- wurtzite GaN in P63mc, Pt on Ga's site, charge +1, spin 1, about Cs symmetry, nucleus: Ga with 4 N at 1.93 to 1.96 Å, 3.22 Å from the atom with the most spin: HSE06 (remark: the ground state is unsure; the isotropic part lacks core polarization) ⁶⁹Ga A-tensor eigenvalue of least magnitude -17.8 MHz, intermediate-magnitude principal value of the ⁶⁹Ga hyperfine tensor -19.7 MHz, largest-magnitude principal value of the ⁶⁹Ga hyperfine tensor -19.8 MHz